First-principles data

With r2SCAN, we obtain for SmNbB4 in Cmmm, orthorhombic (remark: 4f moments left out) a magnetic moment of 0.00 μB/atom.